[r²SCAN] orthorhombic AlGe5 in Cmcm, spin-unpolarized: ΔH_f = 0.01 eV atom⁻¹
[r2SCAN+rVV10] monoclinic In2SiS5 in Pc: theoretical electronic band gap = 1.76 eV
[r2SCAN+U] tetragonal Fe3O4 in I4_1/amd: net magnetic moment μ = 0.86 μB/atom [expt.: Fe3O4 (magnetite, Fd-3m): saturation moment per atom 0.586 μB (0 K)]
[PBEsol] tetragonal NaCo2Se2 in I4/mmm: density = 5.76 g cm⁻³, energy above the convex hull of competing phases = 101 meV per atom, DOS at E_F = 0.75 per eV per atom
[r²SCAN] cubic V16Fe32Al15Si in Im-3m: average volume per atom = 11.3 Å3/atom
[a test of r2SCAN+U's magnetic order (no splitting calculated)] monoclinic Fe2O(AsO4) in P2/c: average altermagnetic splitting ⟨ΔE⟩ from HSE06 = 0.000 eV
[r2SCAN+U with independent particles and r2SCAN+U's gap, at long wavelengths] monoclinic V2O3 in C2/c, gap: own, wavelength: 589, thickness: 500: index of refraction n(λ → ∞) at the independent-particle level = 2.77, long-wavelength birefringence in the independent-particle approximation = 0.513
[r2SCAN+rVV10] cubic Li3Nd3Sb4 in I-43d (remark: 4f moments left out): net magnetic moment μ = 0.00 μB/atom
[r²SCAN] Mg2Sb2O7 in P-1: net magnetic moment μ = 0.00 μB/atom
[r2SCAN+rVV10] RhZrSbSe5 in Pnma: average volume per atom = 24.7 Å3/atom
[r²SCAN] orthorhombic La2Ni2In(110) in Pbam, spin-unpolarized: E_vac − E_F = 3.31 eV
[derived from DFT (r2SCAN)] orthorhombic Bi2TeO6 in Cmce: energy gap E_g of the r²SCAN calculation used as input to G₀W₀ = 2.04 eV